First-principles data

Formula & Space group & System & Functional & Remark & Result & observed \\
\hline
2H-Ag (10-11) surface & - & slab thickness = 10.9 Å & r2SCAN+D3(BJ) & - & work function Φ 4.27 eV & Ag (Fm-3m): work function 4.74 eV \\
Ag6NiF8 & R-3, rhombohedral & neutral helium interstitial (He_i), 30-atom cell, μ_i = μ_i(pure element) & r2SCAN meta-GGA & doubtful: it includes the strain energy of another functional's geometry & defect formation enthalpy ΔH_f 0.51 eV & - \\
Pb5SSe2Te2 & Immm & (010) surface, 9.3 Å film & vdW-DF2 & - & E_vac − E_VBM 4.78 eV & - \\
SrCa2Cu9 & C2/m & Ag substituting for Cu (site 2 of 3), 1 in 27 & HSE06 hybrid DFT & - & electronic density of states near the Fermi level (within about 0.4 eV) 0.335 states/eV per atom & - \\
Nb2Ir2GaSb & I-42d, tetragonal & - & DFT (PBEsol) & - & V/N 18.7 Å^3/atom & - \\
cubic pyrochlore Sc2Ge2O7 & - & - & HSE06 hybrid DFT & - & median energy of optical transitions 10.28 eV & - \\
SrZn2Sn2 (1 0 0) surface & P21/m, monoclinic & slab thickness = 4.7 Å & HSE06 hybrid DFT & - & calculated band gap 0.00 eV & - \\
Hf3Zr2TiN6 & P-3m1 & C substituting for N (site 2 of 3), 1 in 24 & DFT (PBEsol) & - & electronic density of states near the Fermi level (within about 0.4 eV) 0.319 states/eV per atom & - \\
WSnS2Se2 & Cm, monoclinic & nanosheet, 3L & HSE06 hybrid DFT & - & electronic density of states near the Fermi level (within about 0.2 eV) 0.248 states/eV per atom & - \\
Ti6CO2 (0 0 1) surface & Pnnm, orthorhombic & slab thickness = 13.3 Å & r2SCAN meta-GGA & - & electronic density of states near the Fermi level (within about 0.2 eV) 0.672 states/eV per atom & - \\
Ba4SrIn6 & P-6m2, hexagonal & - & OFR2 & - & electronic density of states near the Fermi level (within about 0.4 eV) 0.693 states/eV per atom & - \\
NiCu2 (0001) surface & P-3m1, trigonal & slab thickness = 6.1 Å & HSE06 hybrid DFT & - & work function Φ 4.77 eV & - \\